At the DFT-HSE06 level, the FeNaGe2O6(001) surface (space group C2/c) (t_film = 10.5 Å) (remark: not the ground state) shows a largest spin moment on one atom of 4.097 μB. At the DFT-PBEsol level, the PuOBr(100) surface (space group P4/nmm) (t_film = 4.0 Å) shows a largest spin moment on one atom of 4.194 μB. At the r²SCAN+rVV10 level, a sheet of magnesium nickel fluoride MgNi3F8 (space group R-3m) (N = 2 layers) shows a largest spin moment on one atom of 1.750 μB. According to DFT-r2SCAN, a (110) film of magnesium scandium manganese sulfide Mg2Sc2MnS6 (thickness ≈ 10 Å, indices referred to the ordered cell) has a largest spin moment on one atom of 4.395 μB. According to DFT-r2SCAN, Mn2MgP2O8F2 (space group P1) has a largest spin moment on one atom of 3.455 μB. According to rVV10, a Si-for-N substitution in VNCl4 (space group P-1) (1-in-6 replacement) (remark: doubtful: differences from other cells or methods may come from unequal k-meshes, smearings or other settings) has a largest spin moment on one atom of 1.730 μB. At the r²SCAN+rVV10 level, a Se-for-In substitution in monoclinic NbInO4 (1-in-4 replacement) (remark: doubtful: the result may have an error that comes from the set-up or the analysis) shows a largest spin moment on one atom of 0.247 μB. According to DFT-r2SCAN, the (11-20) surface of KCrS2 (space group P-3m1) (3.6 Å film) has a largest spin moment on one atom of 3.059 μB. According to DFT-r2SCAN, a sheet of HfZrVS6 has a largest spin moment on one atom of 1.160 μB. At the r²SCAN+D3(BJ)-ATM level, the copper mercury fluoride CuHgF5 (space group C2/m) shows a largest spin moment on one atom of 1.128 μB. At the r²SCAN+rVV10 level, Sc3VO6 (space group R-3) shows a largest spin moment on one atom of 1.621 μB. At the DFT-HSE06 level, the CoSeS(001) surface (space group P2_13) (t_film = 5.6 Å) shows a largest spin moment on one atom of 1.099 μB. According to DFT (LDA), Ca4In8O15N (space group P1) has a largest spin moment on one atom of 0.436 μB. According to r²SCAN+rVV10, dittmarite-type KH2CoPO5 has a largest spin moment on one atom of 2.656 μB. According to DFT-PBEsol, SrMoGeO5 (space group C2/c) (remark: doubtful: the moment doesn't fit the electron count, so bands are partly filled on this k-mesh) has a largest spin moment on one atom of 0.927 μB. According to PBEsol+SOC, the (100) surface of MnPdP (space group P4/nmm) (3.6 Å film) has a largest spin moment on one atom of 3.521 μB and a largest orbital moment on one atom, in size of 0.008 μB.